Within PBE, monoclinic AlGaP2O8 [C2] (periodic 1/1 multilayer) is found to have a hole effective mass (harmonic mean over directions) of 2.977 m_e.
A sheet of Bi2Se2Te was studied in LAK, where its electron affinity equals 4.42 eV.
monoclinic Zn3SSeTe [Cm] was studied in HSE06, where its theoretical electronic band gap equals 1.97 eV.
Within r2SCAN+rVV10, a sheet of CdCl2 (cadmium(II) chloride) (bilayer, one layer rotated by 180°, Cl directly above Cl) is found to have an electron affinity of 3.93 eV.
trigonal HfMoC2 [P-3m1] was studied in PBE, where its N(E) within ~0.4 eV of EF equals 0.413 states/eV per atom.
Within HSE06, a sheet of MoSeTe (two layers, turned 180°, Te over Mo) is found to have a theoretical minimum direct band gap of 1.315 eV.
Within optB86b-vdW, orthorhombic PtPdGe2 [Pmc21] (remark: doubtful: it includes the strain energy of another functional's geometry) is found to have an E_form of -0.46 eV atom⁻¹.
Within r2SCAN+rVV10, monoclinic PdRuNi2Ge2Si2 [Pm] (periodic 1/1 multilayer) is found to have an average volume per atom of 13.5 Å³/atom.